derived from first-order quasi-harmonic phonons in HSE06 (with r²SCAN's k-mesh correction) run on La₂YSi₆N₁₁ in P4bm finished: adiabatic-to-isothermal elastic relaxation strength at 300 K with the HSE06 hybrid functional = 2.18 parts per thousand
derived from first-order quasi-harmonic phonons in HSE06 (with r²SCAN's k-mesh correction) run on calcite-type ScBO₃ finished: adiabatic-to-isothermal elastic relaxation strength at 300 K with the HSE06 hybrid functional = 4.50 parts per thousand